Computed values

## orthorhombic Cs3 O2 P1 S2 (space group Imm2)
r2SCAN results
V/N: 30.4 Å^3/atom

## monoclinic Pb3 Te4 Zn1 (space group C2/m)
optB86b-vdW results
remark: doubtful: it includes the strain energy of another functional's geometry
heat of formation: -0.31 eV per atom

## orthorhombic ordered Nb$_{0.25}$Ta$_{0.75}$ (space group Immm), under an applied pressure of 8 GPa
PBEsol+DMFT results
maximum long-time d-shell magnetic moment in the paramagnetic phase: 0.148 μB
largest instantaneous d-shell magnetic moment: 1.721 μB
quasiparticle mass renormalization: 1.027

## NbRhCo4 (space group F-43m)
PBEsol results
DOS near E$_F$ (about ±0.2 eV): 1.585 states/eV per atom
spin polarization around the Fermi energy: -63.13 %
arithmetic mean of the Voigt and Reuss shear moduli: 98.40 GPa
modulus of elasticity (Hill average): 259.8 GPa
C11: 366.6 GPa
C12: 177.4 GPa

## orthorhombic La1 Pd4 Zn1 (space group Cmmm)
HSE06 results
remark: without LO-TO splitting
highest Γ-point phonon frequency: 245 cm-1

## orthorhombic Mo1 Pt2 (space group Immm), under uniaxial strain of -1.5% in the [100] direction
PET-OMat-S (machine-learned potential) results
E(ε) − E(0): 3.246 meV atom⁻¹
longitudinal stress in uniaxial tension (+) or compression (−): -4.578 GPa

## Sc2RuPd (space group P4/mmm)
r2SCAN results
remark: doubtful
DOS near E$_F$ (about ±0.2 eV): 0.275 states/eV per atom

## trigonal C2 N2 Nb3 Ta1 (space group P3m1)
PBEsol results
C33: 809.4 GPa
C44: 139.1 GPa
Hill-averaged Poisson ratio: 0.258
aggregate compressional wave velocity V$_P$: 7.579 km/s
polycrystalline shear wave velocity: 4.328 km/s
θ$_D$ from the mean sound velocity: 644.5 K